rev-vdW-DF2 predicts that the reaction Ru(EtCp)(dmpd)* → Ru(cyclo[C(CHCH3)CHCHCHCH])(dmpd)* + H* on Ru(0001) (dmpd: 2,4-dimethylpentadienyl) (remark: this method missed its lab check) has an energy of the transition state relative to the gas-phase reactant of -1.19 eV.

RPBE//rev-vdW-DF2 gives the reaction Rh(cod)(Cp)* → Rh(Cp)* + cod* on Rh(111) (cod: 1,5-cyclooctadiene) (remark: DFT didn't follow the whole path) an energy of the transition state relative to the gas-phase reactant of 2.24 eV.

optB88-vdW//rev-vdW-DF2 gives the reaction MoCp(CO)2(NO)* → Mo(CO)2(NO)* + (Cp)* on Mo(110) precovered with 11.4 H per nm² (supercell area of 1.75 nm²) (remark: the same calculation in rev-vdW-DF2 missed its lab check on clean surfaces' barriers; DFT didn't follow the whole path) an energy of the transition state relative to the gas-phase reactant of -0.82 eV.

r²SCAN+rVV10//rev-vdW-DF2 predicts that Si3H8* → SiH3SiH2SiH2* + H* on O-precovered, Si-terminated tetragonal MoSi2(112) (12.1 O/nm²) (supercell area of 1.24 nm²) (remark: the same calculation in rev-vdW-DF2 missed its lab check on clean surfaces' barriers; the layer has a lower arrangement that the search missed; the surface itself rearranges; may include a further rebuilding of the surface; any barrier to entering the layer is left out; the saddle is mainly another motion than the bond's breaking) has an energy of the transition state relative to the gas-phase reactant of -0.11 eV.

RPBE//rev-vdW-DF2 predicts that the dissociation of SiCl3N(CH3)2* into SiCl2N(CH3)2* and Cl* on the Si-terminated TiSi(210) surface (lattice parameters b < c < a) has an energy of the transition state relative to the gas-phase reactant of 0.92 eV.

r²SCAN+rVV10//rev-vdW-DF2 predicts that the reaction Ir(EtCp)(cod)* → Ir(EtCp)* + cod* on Ir(111) precovered with 5.0 O per nm² (1.61 nm² cell, cod: 1,5-cyclooctadiene) (remark: the same calculation in rev-vdW-DF2 missed its lab check on clean surfaces' barriers; the barrier may be too high, as the path starts above the reactants' lowest state; any barrier to entering the layer is left out; DFT didn't follow the whole path) has an energy of the transition state relative to the gas-phase reactant of -0.21 eV.